Computed values

Compound, Method, Result
P-42m AgIn5Se8(001) on Pm-3m BaSnO3(100), r²SCAN+rVV10, work of separation 0.728 J/m²; shortest distance across 2.39 Å; interface dipole -0.316 eV
"LiCl(100) on top of hexagonal MoTe₂(0001), fit 2", r²SCAN+rVV10, work of separation 0.232 J/m²; shortest distance across 3.62 Å; interface dipole -0.146 eV
fcc Co(100) on top of Pd₄S(001), r²SCAN+rVV10, work of separation 3.93 J/m²; shortest distance across 2.47 Å; contact potential -0.454 eV
V₂C(110) covered by Sn(100), r²SCAN+rVV10, work of separation 2.91 J/m²; work of adhesion (at most twice the metal's surface energy) 1.19 J/m²; contact angle 0 degrees; spacing 1.74 Å